DFT results

amorphous Y38Si32Al30 oxide was studied in r²SCAN with HSE06's shift (remark: a learned potential made the glass), where its calculated Tauc gap equals 6.20 eV and its refractive index at 633 nm equals 1.754.
amorphous Ge26Ag10Se37Te27 was studied in r²SCAN with HSE06's shift (remark: a learned potential made the glass; this method failed a lab check: Tauc gap, between like materials), where its calculated Tauc gap equals 0.827 eV.
Within r²SCAN with HSE06's shift, melt-quenched amorphous Si–B–Zr–O–N (25.5 at.% Si, 13.2 at.% B, 2.5 at.% Zr, 25.3 at.% O and 33.6 at.% N) (remark: a learned potential made the glass) is found to have a calculated Tauc gap of 4.08 eV and a refractive index at 633 nm of 1.852.
Within r²SCAN with HSE06's shift, amorphous Si95Li5 oxide (remark: a learned potential made the glass) is found to have a calculated Tauc gap of 7.72 eV and a refractive index at 633 nm of 1.474.